Calculated properties

[HISS] N vacancy plus O close to the interface between Si3N4 and a polar face of GaN, 1.4 Å into the amorphous Si3N4 from interface 2, the N face, (000-1), of GaN against Si3N4 (remark: one site in one model; not checked against measurements): detachment energy of oxygen as a free atom, with the charge state staying at +1 = 7.79 eV, detachment energy of oxygen as a free atom, with the charge state staying at 0 = 7.46 eV, detachment energy of oxygen as a free atom, with the charge state staying at -1 = 8.40 eV, Eb vs. free O atom (EF = EV of GaN, positive when bound) = 7.79 eV, energy gain on capture of a neutral O atom from vacuum (Fermi level at the centre of the GaN gap, positive if exothermic) = 7.79 eV, O binding energy relative to the gas-phase atom (positive when bound, electron chemical potential at the GaN CBM) = 8.40 eV
[HISS] N vacancy plus O close to the interface between SiO2 and a polar face of GaN, 5.9 Å into the GaN from interface 2, the N face, (000-1), of GaN against SiO2 (remark: one site in one model; an unsure charge correction; not checked against measurements): Eb vs. free O atom (EF = EV of GaN, positive when bound) = 6.18 eV